DFT-PBEsol predicts that Al-site Mg in AlGa₂N₂As [P3m1] (1 out of 4) has a unit cell dimension a of 3.369 Å, a unit-cell parameter c of 8.737 Å, an average distance from the impurity site to the 4 nearest atoms of 2.123 Å and a relative variation of the volume per atom of 1.368 %.
PBE+D3(BJ) gives WMoS4 [R3m] a unit cell dimension a of 3.155 Å and a unit-cell parameter c of 36.07 Å.
DFT-PBE predicts that B substituting for C (site 2 of 5) in TiSi4C5 [R3m] (1 in 20) has a unit cell dimension a of 3.148 Å, a unit-cell parameter c of 39.01 Å, an average distance from the impurity site to the 4 nearest atoms of 1.986 Å and a relative variation of the volume per atom of 1.130 %.
DFT-PBE predicts that CrZrHfN₃ [P3m1] has a unit cell dimension a of 3.174 Å and a unit-cell parameter c of 7.452 Å.
DFT-PBE predicts that N-site O (site 5 of 6) in AlGa₄InN₆ [P3m1] (1 out of 24) has a unit cell dimension a of 3.265 Å, a unit-cell parameter c of 16.07 Å, an average distance from the impurity site to the 4 nearest atoms of 2.037 Å and a relative variation of the volume per atom of 0.800 %.
DFT-r2SCAN gives Ti₄ZrHfN₆ [P-1] a unit cell dimension a of 3.080 Å, a lattice parameter b of 5.342 Å and a unit-cell parameter c of 8.114 Å.
DFT-PBE predicts that CoNi3Si4 [R3] has a unit cell dimension a of 6.361 Å and a unit-cell parameter c of 7.728 Å.
DFT-PBE gives Hg-site Al (site 2 of 3) in ZnHgS₂ [P3m1] (1 out of 9) a unit cell dimension a of 4.022 Å, a unit-cell parameter c of 19.99 Å, an average distance from the impurity site to the 4 nearest atoms of 2.290 Å and a relative variation of the volume per atom of -0.559 %.
DFT-PBEsol gives S substituting for N (next to 1 Ga and 3 In) in InGaN2 [R3m] (7.14% S) a unit cell dimension a of 3.395 Å, a unit-cell parameter c of 16.84 Å, an average distance from the impurity site to the 4 nearest atoms of 2.394 Å and a relative variation of the volume per atom of 4.514 %.
DFT-PBE gives Zn substituting for Fe in VFe2Al [Immm] (under +2% of biaxial strain in the (110) plane, 25% Zn) a unit cell dimension a of 4.072 Å, a lattice parameter b of 4.125 Å, a unit-cell parameter c of 5.833 Å, an average distance from the impurity site to the 8 nearest atoms of 2.541 Å and a relative variation of the volume per atom of 2.532 %.
DFT-PBE gives Nb₂YLaO₈ [C2] a unit cell dimension a of 7.320 Å, a lattice parameter b of 11.38 Å and a unit-cell parameter c of 5.217 Å.
DFT-PBE predicts that BaSrNb2O6 [P4/mmm] has a unit cell dimension a of 5.789 Å and a unit-cell parameter c of 4.084 Å.
DFT-r2SCAN predicts that Ge₃C [P2/m] has a unit cell dimension a of 6.009 Å, a lattice parameter b of 3.615 Å and a unit-cell parameter c of 6.459 Å.
DFT-PBE predicts that NbTiZr₂N₄ [C2/m] has a unit cell dimension a of 10.41 Å, a lattice parameter b of 3.162 Å, a unit-cell parameter c of 5.506 Å, a D_calc of 7.065 g cm⁻³, a mean nearest-neighbour distance of 2.198 Å and an angle β between the conventional lattice vectors a and c of 100.4 deg.
DFT-r2SCAN gives Zn₂Cd₃MgO₆ [P3m1] a unit cell dimension a of 3.407 Å and a unit-cell parameter c of 16.81 Å.
DFT-PBE gives Ti2PtNiSi2 [Pmc21] a unit cell dimension a of 3.730 Å, a lattice parameter b of 7.229 Å and a unit-cell parameter c of 6.277 Å.